Calculated properties

niobium monoxide in Pm$\bar{3}$m, cubic, O(1s) photoemission peak, reference: IrO2, in space group 136 | DFT (r2SCAN) | XPS binding energy referenced to E$_F$ 531.62 eV | core-electron binding energy shift (ΔCEBE) 1.62 eV | initial-state CLS 1.06 eV | screening contribution to the core-level shift 0.55 eV
TaRu$_7$ in P$\bar{6}$m2, hexagonal, Ta(4f) photoemission peak, reference: tantalum, in space group 229 | DFT (r2SCAN) | XPS binding energy referenced to E$_F$ 22.19 eV | core-electron binding energy shift (ΔCEBE) 0.59 eV | initial-state CLS 0.43 eV | screening contribution to the core-level shift 0.16 eV
ZrSn2 in Fddd, Zr 3d core level, reference: zirconium, in space group 194 | DFT (r2SCAN) | XPS binding energy referenced to E$_F$ 179.15 eV | core-electron binding energy shift (ΔCEBE) 0.35 eV | initial-state CLS 0.41 eV | screening contribution to the core-level shift -0.06 eV
D023 zirconium trialuminide in I4/mmm, tetragonal, Al(2p) photoemission peak, reference: aluminium, in space group 225 | DFT (r2SCAN) | XPS binding energy referenced to E$_F$ 72.38 eV | core-electron binding energy shift (ΔCEBE) -0.32 eV | initial-state CLS -0.50 eV | screening contribution to the core-level shift 0.18 eV